Calculated properties

When Mn4Fe3ZnC2 in R-3m is calculated with r2SCAN, the atomic volume is 12.0 A^3/atom.
When BaCd2 in P63/mmc is calculated with r2SCAN, the net magnetization is 0.00 μB per atom.